Calculated properties

Formula	Space group	Functional	Highest zone-centre vibration of the computed cell [cm⁻¹]
SrPbO2	P4mm	vdW-DF3-opt1	415.3
CaAg2Sn2	Fmmm	MACE-MPA-0 (machine-learned potential)	177.3
AlSH	P1	r2SCAN+D3(BJ)	4368
Y2Rh4Ga3BC2	Amm2	PET-MAD-S 1.6 (machine-learned potential)	1020